Computed values

* V_O–N complex near the o-HfO$_2$(100)/a-SiO$_2$ interface, in orthorhombic HfO$_2$, 0.7 Å from interface 1: TASK (remark: one site in one model; the defect moves or rebonds away from this site; includes a wider rearrangement of the stack; its depth differs with its charge; the same calculation in HSE06 missed its lab check) thermodynamic transition level (+5/+3) with respect to the valence band maximum of orthorhombic HfO$_2$ 1.51 eV
* V_O near the interface of orthorhombic HfO$_2$ with its (100) face on amorphous Al$_2$O$_3$, site with 2 Al and 2 Hf neighbors in amorphous Al$_2$O$_3$, 0.1 Å away from interface 2: DFT-r2SCAN (remark: one site in one model; the glass itself may hold the carrier; the same calculation in HSE06 missed its lab check) thermodynamic transition level (0/-1) with respect to the valence band maximum of orthorhombic HfO$_2$ 4.50 eV, thermodynamic transition level (-1/-2) with respect to the valence band maximum of orthorhombic HfO$_2$ 4.70 eV